Simulation summary

DFT-r2SCAN run on CuNi3O6 [Cmmm], (120) surface (remark: perhaps lowered by a distortion) finished: surface energy = 1.54 J/m2